Simulation summary

An O vacancy (charge 0; 0.9 Å into the Ge from the interface; nearest its centre are Ge at 1.4 Å, Ge at 1.6 Å and O at 2.2 Å) in a stack of GeO2 on Ge(001) was studied in PBEsol on HSE06 geometries (remark: atoms' shifts narrowly missed their lab check; one small model of the interface), where its defect-induced ΔE_B(Ge 2p) (initial state, averaged over 2 atoms 3.5 Å from the defect center) equals 0.00 eV, its defect-induced O 1s BE shift in the initial-state approximation (one atom, 3.5 Å from the defect center) equals 0.07 eV, its defect-induced O 1s BE shift in the initial-state approximation (one atom, 3.7 Å from the defect center) equals 0.10 eV, its defect-induced O 1s BE shift in the initial-state approximation (one atom, 3.8 Å from the defect center) equals 0.06 eV, its defect-induced Ge 2p BE shift in the initial-state approximation (one atom, 3.9 Å from the defect center) equals -0.04 eV and its defect-induced Ge 2p BE shift in the initial-state approximation (one atom, 4.0 Å from the defect center) equals -0.06 eV.